First-principles data

transition-state theory with Eckart tunneling on CCSD(T)//ωB97X-D3(BJ) gives TiF4 + SiHCl3 → Ti(SiCl3)F3 + HF (silylation, gas phase) (remark: not checked against measurements; its basis overbinds saddles with such heavy atoms, so the barrier is probably too low) a log₁₀ of the rate coefficient in cm³ molecule⁻¹ s⁻¹ at 100 °C in the high-pressure limit of -45.0, a log₁₀ of the rate coefficient in cm³ molecule⁻¹ s⁻¹ at 200 °C in the high-pressure limit of -38.5, a log₁₀ of the rate coefficient in cm³ molecule⁻¹ s⁻¹ at 300 °C in the high-pressure limit of -34.2 and a log₁₀ of the rate coefficient in cm³ molecule⁻¹ s⁻¹ at 400 °C in the high-pressure limit of -31.2. transition-state theory with Eckart tunneling on ωB97M-V//ωB97X-D3(BJ) gives the gas-phase reaction of Ir(CH2CHCH2)(CO)3 with SiH2Cl2 giving the oxidative-addition product Ir(CH2CHCH2)(SiH2Cl)Cl(CO)3 (remark: this method missed its lab check on rates; may be far slower at low pressure) a log₁₀ of the rate coefficient in cm³ molecule⁻¹ s⁻¹ at 100 °C in the high-pressure limit of -31.1, a log₁₀ of the rate coefficient in cm³ molecule⁻¹ s⁻¹ at 200 °C in the high-pressure limit of -27.7, a log₁₀ of the rate coefficient in cm³ molecule⁻¹ s⁻¹ at 300 °C in the high-pressure limit of -25.5 and a log₁₀ of the rate coefficient in cm³ molecule⁻¹ s⁻¹ at 400 °C in the high-pressure limit of -23.9. transition-state theory with Eckart tunneling on PBE0-D3(BJ)//ωB97X-D3(BJ) predicts that the gas-phase reaction between OsO4 and SiH4 yielding the addition product OsH(O)3(SiH3O) (remark: not checked against measurements; may be far slower at low pressure) has a log₁₀ of the rate coefficient in cm³ molecule⁻¹ s⁻¹ at 100 °C in the high-pressure limit of -30.6, a log₁₀ of the rate coefficient in cm³ molecule⁻¹ s⁻¹ at 200 °C in the high-pressure limit of -26.7, a log₁₀ of the rate coefficient in cm³ molecule⁻¹ s⁻¹ at 300 °C in the high-pressure limit of -24.1 and a log₁₀ of the rate coefficient in cm³ molecule⁻¹ s⁻¹ at 400 °C in the high-pressure limit of -22.3. transition-state theory with Eckart tunneling on PBE0-D3(BJ)//ωB97X-D3(BJ) gives the exchange reaction CuI(g) + SiH2Cl2(g) → CuCl(g) + SiH2ClI(g) (remark: not checked against measurements) a log₁₀ of the rate coefficient in cm³ molecule⁻¹ s⁻¹ at 100 °C in the high-pressure limit of -17.4, a log₁₀ of the rate coefficient in cm³ molecule⁻¹ s⁻¹ at 200 °C in the high-pressure limit of -15.7, a log₁₀ of the rate coefficient in cm³ molecule⁻¹ s⁻¹ at 300 °C in the high-pressure limit of -14.8 and a log₁₀ of the rate coefficient in cm³ molecule⁻¹ s⁻¹ at 400 °C in the high-pressure limit of -14.5.